Computed values

We ran PBEsol on Ba3ZrRu2O9 (P63/mmc) and found that its E_form is -2.41 eV per atom.
We ran PBEsol on Sr5Ta3SbO15 (P3m1) and found that its E_form is -2.90 eV per atom.